## SiC [F-43m], Pb on Si's site at the antiphase boundary on (110), after sliding sideways from the ideal structure, charge 0
r2SCAN meta-GGA results
remark: not checked against measurements; the reference site may not be converged
segregation energy (on the site nearest the fault plane, negative if bound): -0.282 eV
segregation energy (on the lowest site near the fault, negative if bound): -0.336 eV